{"compound": "TaSi2", "space_group": "P6_222, no. 180", "system": "vacancy-assisted Nb migration, Ta-site substitutional–vacancy pair, vacancy also on the Ta site", "method": "optB86b-vdW on r2SCAN geometries", "remark": "not checked against measurements", "solute-vacancy binding energy (positive if they attract) [eV]": 0.00}
{"compound": "RuSi", "space_group": "Pm-3m, no. 221", "system": "vacancy-assisted Sc migration, Ru-site substitutional–vacancy pair, vacancy also on the Ru site", "method": "optB86b-vdW on r2SCAN geometries", "remark": "not checked against measurements; may not be converged with the cell's size", "solute-vacancy binding energy (positive if they attract) [eV]": 0.39}
{"compound": "Ru2Al3", "space_group": "I4/mmm, no. 139", "system": "vacancy-assisted Ni migration, Ru-site substitutional–vacancy pair, vacancy also on the Ru site", "method": "PBEsol on r2SCAN geometries", "remark": "not checked against measurements", "solute-vacancy binding energy (positive if they attract) [eV]": 0.23}
{"compound": "Nb2N", "space_group": "P-31m, no. 162", "system": "vacancy-assisted Os migration, Nb-site substitutional–vacancy pair, vacancy also on the Nb site", "method": "r²SCAN", "remark": "not checked against measurements", "solute-vacancy binding energy (positive if they attract) [eV]": 0.53}